Computed values

Q: What does HSE06 give for substitutional Bi adjacent to substitutional S in elemental silicon (charge 0, spin 1/2, about Cs symmetry, nucleus: S with 3 Si at 2.30 to 2.33 Å, part of the defect, 2.33 Å from the atom with the most spin) (remark: probably depends on the cell's size; the isotropic part lacks core polarization)?
A: The ³³S hfcc a_iso is 153 MHz and the dipolar part T of the ³³S hyperfine tensor (A∥ = A_iso + 2T) is 3.29 MHz.

Q: What does r²SCAN molecular dynamics give for one impact of a neutral 50 eV Ar atom on freestanding graphene (launched straight down at a 0 K slab, toward a spot 0.1 Å from the middle of the widest space between top atoms, on a line 1.32 Å from one top C and 1.36 Å from a second, depths counted down from the highest host atom, negative values lying above it) (remark: one trajectory, not a mean)?
A: The nearest-neighbor distance d_NN of the projectile at 0.8 fs is 3.43 angstrom, the nearest-neighbor distance d_NN of the projectile at 5 fs is 2.85 angstrom, the nearest-neighbor distance d_NN of the projectile at 9.3 fs is 2.30 angstrom, the nearest-neighbor distance d_NN of the projectile at 13.8 fs is 1.87 angstrom, the nearest-neighbor distance d_NN of the projectile at 16 fs is 1.76 angstrom and the nearest-neighbor distance d_NN of the projectile at 21.4 fs is 1.73 angstrom.

Task: estimate the RPBE on rescaled rev-vdW-DF2 geometries result for outward diffusion of O at the N-terminated ε-TaN(10-11) surface (1.2 O atoms/nm², from its most stable site up to 2.15 Å deep to that on the surface) (remark: not checked against measurements; metastable, as a structure with a displaced host atom lies lower).
Answer: energy barrier for the entire pathway, neglecting zero-point vibrational energy 0.02 eV

Task: estimate the HSE06 result for substitutional Ti on the Zr site adjacent to the O vacancy in m-zirconium oxide (charge +1, spin 1/2, on the O site with 3 Zr at a mean 2.09 Å, about C1 symmetry, nucleus: Zr with 6 O at 2.00 to 2.25 Å, 3.59 Å from the atom with the most spin) (remark: hardly checked against measurements for such a metal; the isotropic part is numerically unsure by about 3 MHz; the isotropic part lacks core polarization).
Answer: zirconium-91 principal hyperfine coupling (smallest in magnitude) 3.45 MHz, A(⁹¹Zr) principal value (middle in magnitude) 5.76 MHz and zirconium-91 principal hyperfine coupling (largest in magnitude) 6.54 MHz

Q: What does r2SCAN give for interstitial O in a-InGaZnO4 at a reduced density of 5.24 g/cm³ (mean across sites) (remark: a learned potential made the glass; not checked against measurements; it may sooner change its charge at most sites; a lower hop is often missed)?
A: The lowest single-hop barrier (charge 0, the O-O bond passes to another pair of O) is 1.05 eV.

Task: estimate the r²SCAN+rVV10 result for (Be, W) co-doped anatase TiO2 (1 Be_Ti + 1 W_Ti in 16 f.u.) (minimum-energy configuration among those examined, symmetry P1, at zero applied stress) (remark: not checked against measurements).
Answer: smallest unit cell dimension 3.772 angstrom, length of the second-longest cell vector 3.801 angstrom, longest lattice parameter 9.466 angstrom, cell volume per formula unit 33.92 Å³ and Δr_max from ideal atomic positions 0.87 angstrom

Q: What does r²SCAN with HSE06 band edges give for Nb on Mg's site in MgZn3Se4 (P-43m) (an ordered alloy) (remark: such peaks were too low in GaN)?
A: The luminescence band maximum for radiative capture of an electron by the defect with charge +2 is 1.62 eV.

Task: estimate the r2SCAN result for interstitial N in Os (P63/mmc) (most stable site, N next to 4 Os).
Answer: N LVM energy (lowest of 3 modes, fixed host) 91 meV, second-lowest of the three local vibrational mode energies of N (host atoms fixed) 91 meV and energy of the highest of the three local vibrational modes of N in a frozen host lattice 113 meV

Q: What does HSE06 ΔSCF give for an O atom (bonded to 3 Si at 1.77 to 1.79 Å; 4.8 Å from the defect's centre; 4.2 Å into the amorphous SiO2 from the interface) at an O vacancy (charge +2; 1.3 Å into the amorphous SiO2 from the interface) in a stack of β-phase Ga2O3(-201) with an amorphous SiO2 overlayer (remark: atoms' shifts narrowly missed their lab check; one small model of the interface; includes a wider rearrangement of the stack; atoms move off their sites)?
A: The ΔE_B(O 1s) relative to the same atom in the defect-free system is 2.56 eV.

Task: estimate the r²SCAN on HSE06 geometries result for substitutional S on the C site adjacent to substitutional S on the C site in 4H-carborundum (4H polytype, charge +1, spin 1/2, on the hexagonal site of C and the quasi-cubic site of C, about Cs symmetry, nucleus: C with 4 Si at 1.84 to 1.89 Å, 1.84 Å from the atom with the most spin).
Answer: atomic spin population (Voronoi partitioning) 0.031 electrons

Task: estimate the r2SCAN result for substitutional As on the O site in zinc(II) oxide (spin-polarized, total moment 0 μB at charge state +5 and 1 μB at charge state +4, not the lowest-energy structure but a metastable one at charge state +5) (remark: it has rearranged away from the named sites; one charge is never the lowest (negative U); the same atoms are lower as another defect; an unsure charge correction; one vibration describes it poorly; such values missed their lab check).
Answer: ħΩ (charge +5, +5/+4 configuration coordinate) 35 meV and ħΩ (charge +4, +5/+4 configuration coordinate) 17 meV

Q: What does r2SCAN give for an O atom (of a hydroxyl; neighbours Ga at 2.00 Å (which has 5 O), In at 2.30 Å (6 O), In at 2.50 Å (5 O); H at 0.970 Å; 0.97 Å from the defect) at interstitial H (charge -1; as a hydroxyl; nearest metals Ga at 2.4 Å, In at 2.7 Å, In at 2.8 Å, Ga at 2.8 Å and In at 3.0 Å) in indium gallium oxide (amorphous, 2 In per 1 Ga) (remark: such values missed their lab check; a learned potential made the glass; it may ionize in a larger cell; metals trap two of the electrons, and in HSE06 such forms are almost never as stable as charge +1)?
A: The NQCC C_Q for ¹⁷O is -6.87 MHz and the η (EFG) is 0.27.